DFT results

MEAM (force field) gives Fe₂Co₃Ni₃ (P4̄m2) (shear strain of +4.5% between the [110] and [001] directions) an energy relative to the unstrained cell of 7.148 meV/atom and a shear stress of 4.511 GPa.

DFT (PBE) gives SnWO₅ (Pc) a theoretical smallest direct gap of 1.245 eV.

HSE06@PBE predicts that In₂GaAlAs₂P₂ (Pmm2) (shear strain of +4.5% between the [100] and [010] directions) has a theoretical band gap of 1.5 eV.

DFT (PBE) gives TiSiC2 (P63mc) a mean electron effective mass of 0.36 electron masses.

DFT (r2SCAN) gives a 2D sheet of VReS₄ (in-plane strain: -2%, biaxial) an electron affinity of 4.3 eV.

PET-MAD-S 1.6 (machine-learned potential) predicts that In2PAs (I-42d) has a bulk modulus of 60 GPa.

PET-MAD-S 1.6 (machine-learned potential) gives Sn2GeC (P3m1) a shear modulus (Hill average) of 38.80 GPa, a Young's modulus (Hill average) of 98.63 GPa, an elastic constant C11 of 117.8 GPa, an elastic constant C12 of 39.96 GPa, an elastic constant C13 of 43.40 GPa and an elastic constant C33 of 165.3 GPa.

DFT (PBE) gives NbP (P6̄m2) a volume of 16 Å³ per atom.

DFT (PBEsol) predicts that ScGaAl2N4 (P4mm) (-3% uniaxial strain along [100]) has a volume of 9 Å³ per atom.

DFT (PBE) predicts that Sr₃PbF₈ (Pm3̄m) (lattice fixed to that of Ca₃PbF₈) has a lowest optical phonon at the zone centre (negative if imaginary) of 97.97 cm⁻¹, a mean electronic relative permittivity of 2.587, a long-wavelength refractive index (mean over directions) of 1.608 and a birefringence (extraordinary less ordinary index) of 0.000.

SevenNet-0 (machine-learned potential) gives KNaTa₂O₆ (P4/mmm) an elastic constant C44 of 76.11 GPa.

When ZnSiAs2 (I-42d) is measured, the smallest direct gap is 2.12 eV (300 K, reflectance spectra). HSE06@PBE gives chalcopyrite ZnSiAs₂ a theoretical smallest direct gap of 1.769 eV.